Computed values

diiron boride (001) [I4/mcm]/zinc silicon nitride (010) [Pna2<sub>1</sub>] by r²SCAN+rVV10 with HSE06 band edges (remark: this method failed a lab check: a barrier's change between two metals on one substrate) => Schottky barrier Φ<sub>n</sub> 1.83 eV, Schottky barrier Φ<sub>p</sub> 3.05 eV
aluminum phosphide (110) covered by lanthanum monosilicide by r²SCAN with HSE06 band edges (remark: this method failed a lab check: a barrier's change between two contacts on one III–V crystal; this method failed a lab check: a barrier's change between two nitrides or other such compounds on Si or Ge) => Schottky barrier Φ<sub>n</sub> 0.649 eV, Schottky barrier Φ<sub>p</sub> 1.61 eV
Fm-3m ScSb(100) on P3121 BaZnO2(01-12) by r²SCAN+rVV10 with HSE06 band edges (remark: this method failed a lab check: a barrier's change between two metals on one substrate) => Schottky barrier Φ<sub>n</sub> 0.889 eV, Schottky barrier Φ<sub>p</sub> 3.09 eV
1L platinum diselenide in contact with rhenium(0001) by r²SCAN+rVV10 with HSE06 band edges (remark: this method failed a lab check: a barrier's change between two contacts, against spectra) => Schottky barrier Φ<sub>n</sub> 1.02 eV, Schottky barrier Φ<sub>p</sub> 0.718 eV
Ta<sub>4</sub>AlC<sub>3</sub>(0001) [P6<sub>3</sub>/mmc]/tin dioxide (100) [P4<sub>2</sub>/mnm] by r²SCAN+rVV10 with HSE06 band edges (remark: this method failed a lab check: a barrier's change between two metals on one substrate) => Schottky barrier Φ<sub>n</sub> -0.511 eV, Schottky barrier Φ<sub>p</sub> 3.36 eV
film of nickel monoaluminide (110) on yttrium fluoride (001) by r²SCAN+rVV10 with HSE06 band edges => Schottky barrier Φ<sub>n</sub> 3.89 eV
Pd<sub>3</sub>Sn(110) [Pm-3m]/zinc germanium arsenide (110) [I-42d] by r²SCAN+rVV10 with HSE06 band edges (remark: this method failed a lab check: a barrier's change between two metals on one substrate) => Schottky barrier Φ<sub>n</sub> 0.653 eV, Schottky barrier Φ<sub>p</sub> 0.368 eV
potassium(100) [Im-3m]/strontium molybdate (001) [I4<sub>1</sub>/a] by r²SCAN+rVV10 with HSE06 band edges (remark: this method failed a lab check: a barrier's change between two metals on one substrate) => Schottky barrier Φ<sub>n</sub> 0.358 eV, Schottky barrier Φ<sub>p</sub> 4.82 eV
iron(100) [Im-3m]/cadmium telluride (100) [F-43m] by r²SCAN+rVV10 with HSE06 band edges (remark: this method failed a lab check: a barrier's change between two metals on one substrate) => Schottky barrier Φ<sub>n</sub> 0.624 eV, Schottky barrier Φ<sub>p</sub> 0.668 eV; vs lab value: Fe on CdTe: Schottky barrier for electrons 0.78 eV (300 K, n-type; average where reported values spread)
strontium(0001) [P6<sub>3</sub>/mmc]/potassium fluoride (100) [Fm-3m] by r²SCAN+rVV10 with HSE06 band edges (remark: this method failed a lab check: a barrier's change between two metals on one substrate) => Schottky barrier Φ<sub>n</sub> 0.519 eV, Schottky barrier Φ<sub>p</sub> 7.88 eV
yttrium monosilicide (010) [Cmcm]/La<sub>3</sub>TaO<sub>7</sub>(001) [Cmcm] by r²SCAN+rVV10 with HSE06 band edges (remark: this method failed a lab check: a barrier's change between two metals on one substrate) => Schottky barrier Φ<sub>n</sub> 0.938 eV, Schottky barrier Φ<sub>p</sub> 3.99 eV
film of palladium(111) on zirconium silicate (100) by r²SCAN+rVV10 with HSE06 band edges => Schottky barrier Φ<sub>n</sub> 2.59 eV
Fm-3m Al(110) on P-1 Bi4O7(010), fit 3 by r²SCAN+rVV10 with HSE06 band edges (remark: this method failed a lab check: a barrier's change between two metals on one substrate) => Schottky barrier Φ<sub>n</sub> 0.387 eV, Schottky barrier Φ<sub>p</sub> 1.70 eV
PdGe on Si(111) by r²SCAN with HSE06 band edges => Schottky barrier Φ<sub>n</sub> 0.619 eV, Schottky barrier Φ<sub>p</sub> 0.500 eV
1L molybdenum disulfide in contact with molybdenum(111) by r²SCAN+rVV10 with HSE06 band edges (remark: the sheet didn't stay whole; this method failed a lab check: a barrier's change between two contacts, against spectra) => Schottky barrier Φ<sub>n</sub> 0.762 eV, Schottky barrier Φ<sub>p</sub> 1.32 eV
aluminum(100) [Fm-3m]/GaO<sub>2</sub>H(100) [Pnma] by r²SCAN+rVV10 with HSE06 band edges (remark: this method failed a lab check: a barrier's change between two metals on one substrate) => Schottky barrier Φ<sub>n</sub> 0.722 eV, Schottky barrier Φ<sub>p</sub> 4.80 eV